Computed values

Calculations on the band of the torsion of OH bonded to Hf (mixed with the motion of the slab's own bonds; one mode per cell) at the reacting site before the step O-H* + SiH3(NSi2H6) → O-SiH3* + disilazane on hydroxyl-terminated monoclinic HfO2(-111) with 2.3 terminal and 2.3 bridged OH per nm² (1.3 nm² cell) with DFT (PBEsol) (remark: such values missed their lab check in r2SCAN+rVV10; less sure, as it couples to atoms that were held) yield a harmonic frequency of 553 cm-1. Calculations on dissolved Fe in TiB2 (titanium diboride) [P6/mmm] (rich limits set by the pure elements or spontaneous vacancies, ignoring other compounds) with DFT (r2SCAN) (remark: this method missed its lab check; may not be converged with the cell's size; this route is in doubt) yield an activation energy for Ti-vacancy-mediated diffusion at equilibrium under Ti-rich conditions, referenced to the most stable site of 10.54 eV and an equilibrium Ea for Ti-vacancy-assisted diffusion from the ground-state site, B-rich of 7.04 eV.